Simulation summary

Crystal	Space group	System	Theory	Remark	Result
Ga5AlN5P	R3	neutral N vacancy (site 3 of 3), 24-atom cell	PBEsol	doubtful	total spin magnetic moment of the cell 0.114 Bohr magnetons; largest on-site spin moment 0.014 Bohr magnetons
cadmium zinc tungsten oxide (CdZnW2O8)	No. 3	neutral tungsten monovacancy (4-fold site), 24-atom cell, from the pure elements	PBE	doubtful: it includes the strain energy of another functional's geometry	formation energy 11.60 eV
ZrIn3N4	Pm-3m	-	PET-MAD-S 1.6 (machine-learned potential)	-	G_VRH 107.7 GPa; Young's modulus (Voigt–Reuss–Hill average) 270.7 GPa; highest Γ-point phonon frequency of the simulation cell 456.4 cm-1; E_mix (ref. InN and ZrN, both Fm-3m) 95.85 meV atom⁻¹; Poisson's ratio (Voigt–Reuss–Hill average) 0.257; longitudinal wave speed cL in a polycrystal 6.375 km/s
titanium iron sulfide (TiFeS2)	No. 164	(10-10) face, 5.8 Å film	vdW-DF2	doubtful: it includes the strain energy of another functional's geometry	surface energy 0.56 J/m^2